DFT results

Q: What does PBE+D3(BJ) give for Al4PSbAs2 [Pm]?
A: The K$_{0}$ is 70 GPa.

Task: estimate the Stillinger-Weber (force field) result for an ultrathin sheet of ordered Mo$_{0.5}$W$_{0.5}$Te$_{2}$.
Answer: maximum phonon frequency at Γ (simulation cell) 315.2 cm⁻¹